First-principles data

[r2SCAN] Pb4La2O11 (P21/c): crystallographic density D_x = 8.67 g/cm3, cohesive energy = 4.75 eV per atom
[r2SCAN+rVV10] Al2In2CsSb3Te2 (P-4m2): crystallographic density D_x = 5.02 g/cm3, E_compound − E_competing phases = 38 meV atom⁻¹, cohesive energy = 3.19 eV per atom
[r2SCAN] BeMn2Si3 (I41md): crystallographic density D_x = 5.35 g/cm3, E_compound − E_competing phases = -20 meV atom⁻¹, cohesive energy = 4.32 eV per atom
[r2SCAN] LaTiF7 (P21): crystallographic density D_x = 3.75 g/cm3, E_compound − E_competing phases = 5 meV atom⁻¹, cohesive energy = 5.68 eV per atom
[r2SCAN+rVV10] Zn3HgTe4 (P-43m): crystallographic density D_x = 6.35 g/cm3, E_compound − E_competing phases = 10 meV atom⁻¹, cohesive energy = 2.41 eV per atom
[r2SCAN] Pb2Gd2O7 (Fd-3m): crystallographic density D_x = 9.00 g/cm3, E_compound − E_competing phases = -65 meV atom⁻¹, cohesive energy = 5.33 eV per atom
[r2SCAN] Zn16Ge16AsN31 (P1): crystallographic density D_x = 6.07 g/cm3, E_compound − E_competing phases = 43 meV atom⁻¹, cohesive energy = 3.99 eV per atom
[r2SCAN] Al4Ga2Pd4Rh (P-3m1): crystallographic density D_x = 7.86 g/cm3, E_compound − E_competing phases = 58 meV atom⁻¹, cohesive energy = 4.59 eV per atom, total DOS at the Fermi energy = 0.43 per eV per atom
[r2SCAN] Sn5As6 (P3m1), without spin polarization: crystallographic density D_x = 5.90 g/cm3, cohesive energy = 3.04 eV per atom, total DOS at the Fermi energy = 0.15 per eV per atom
[r2SCAN+rVV10] IrCoBi2Se2 (P212121): crystallographic density D_x = 11.20 g/cm3, E_compound − E_competing phases = 51 meV atom⁻¹, cohesive energy = 4.08 eV per atom
[r2SCAN] Pb3La4 (I-43d): crystallographic density D_x = 7.99 g/cm3, cohesive energy = 4.30 eV per atom, total DOS at the Fermi energy = 0.05 per eV per atom
[r2SCAN] V32N3 (P2/m): crystallographic density D_x = 6.30 g/cm3, E_compound − E_competing phases = 6 meV atom⁻¹, cohesive energy = 4.97 eV per atom, total DOS at the Fermi energy = 1.09 per eV per atom [measured: V16N1.5 (alloy, tetragonal, P42/mnm): density 6 g/cm³ (X-ray density, X-ray diffraction)]
[r2SCAN] NaRh2O4 (Pmmn): crystallographic density D_x = 5.47 g/cm3, E_compound − E_competing phases = 55 meV atom⁻¹, cohesive energy = 4.48 eV per atom, total DOS at the Fermi energy = 0.33 per eV per atom
[r2SCAN] GeTa2O6 (Cc): crystallographic density D_x = 7.74 g/cm3, E_compound − E_competing phases = 18 meV atom⁻¹, cohesive energy = 6.78 eV per atom
[r2SCAN] Zr2N2Po (P21/m): crystallographic density D_x = 7.29 g/cm3, E_compound − E_competing phases = 22 meV atom⁻¹, cohesive energy = 6.17 eV per atom
[r2SCAN+rVV10] alpha-tetraarsenic tetrasulfide: crystallographic density D_x = 3.55 g/cm3, E_compound − E_competing phases = 24 meV atom⁻¹, cohesive energy = 3.21 eV per atom [measured: density 3.591 g/cm³ (realgar, 298 K, X-ray)]
[r2SCAN] KLi2TaSi4O12 (C2): crystallographic density D_x = 3.80 g/cm3, E_compound − E_competing phases = 15 meV atom⁻¹, cohesive energy = 6.15 eV per atom
[r2SCAN] SnRhSr2 (Amm2): crystallographic density D_x = 5.30 g/cm3, E_compound − E_competing phases = 127 meV atom⁻¹, cohesive energy = 3.59 eV per atom, total DOS at the Fermi energy = 0.62 per eV per atom
[r2SCAN+rVV10] RbSiF5 (Cm): crystallographic density D_x = 2.66 g/cm3, E_compound − E_competing phases = 44 meV atom⁻¹, cohesive energy = 4.84 eV per atom
[PBEsol] Hf5Au2B8 (P-3m1): crystallographic density D_x = 13.16 g/cm3, E_compound − E_competing phases = 64 meV atom⁻¹, total DOS at the Fermi energy = 0.27 per eV per atom
[r2SCAN] Ni2NbTa3 (Fd-3m): crystallographic density D_x = 13.38 g/cm3, E_compound − E_competing phases = 196 meV atom⁻¹, cohesive energy = 6.64 eV per atom, total DOS at the Fermi energy = 1.27 per eV per atom
[r2SCAN] Al13Zr5Ge2 (I-4): crystallographic density D_x = 4.59 g/cm3, E_compound − E_competing phases = 27 meV atom⁻¹, cohesive energy = 4.64 eV per atom, total DOS at the Fermi energy = 0.28 per eV per atom
[r2SCAN] CuGaO2 (Pna21): crystallographic density D_x = 5.76 g/cm3, E_compound − E_competing phases = 174 meV atom⁻¹, cohesive energy = 4.44 eV per atom [measured: CuGaO2 (R-3m): density 6.034 g/cm³ (X-ray)]
[r2SCAN+rVV10] As2O5 (P41212): crystallographic density D_x = 4.49 g/cm3, E_compound − E_competing phases = -154 meV atom⁻¹, cohesive energy = 4.17 eV per atom [measured: As2O5 (P212121): cohesive energy 4.0329 eV per atom (0 K); As2O5 (phase not stated): density 4.32 g/cm³ (described as amorphous powder)]
[r2SCANh] Ti8CoLu15O40 (P1), without spin polarization: crystallographic density D_x = 7.06 g/cm3
[r2SCAN] AlCa2PCl4 (P-3m1): crystallographic density D_x = 2.18 g/cm3, E_compound − E_competing phases = 161 meV atom⁻¹, cohesive energy = 4.12 eV per atom
[r2SCAN] CoTc3Th2Si4 (Ibam): crystallographic density D_x = 8.96 g/cm3, E_compound − E_competing phases = -6 meV atom⁻¹, cohesive energy = 6.12 eV per atom, total DOS at the Fermi energy = 0.58 per eV per atom
[r2SCAN+rVV10] VZnO3F (Pca21): crystallographic density D_x = 4.98 g/cm3, E_compound − E_competing phases = -2 meV atom⁻¹, cohesive energy = 5.11 eV per atom
[r2SCAN] Hf2KN3 (P-3m1): crystallographic density D_x = 8.76 g/cm3, E_compound − E_competing phases = -135 meV atom⁻¹, cohesive energy = 6.30 eV per atom
[r2SCAN] V15HfB16 (Pmm2): crystallographic density D_x = 6.28 g/cm3, E_compound − E_competing phases = 34 meV atom⁻¹, cohesive energy = 6.36 eV per atom, total DOS at the Fermi energy = 0.23 per eV per atom
[r2SCAN] Sn8Cu3PdRh4Zr8 (P-4): crystallographic density D_x = 7.98 g/cm3, cohesive energy = 5.29 eV per atom, total DOS at the Fermi energy = 0.341 per eV per atom
[r2SCAN] Hf9C6Sb2 (C2/m): crystallographic density D_x = 11.55 g/cm3, E_compound − E_competing phases = 36 meV atom⁻¹, cohesive energy = 7.27 eV per atom, total DOS at the Fermi energy = 0.33 per eV per atom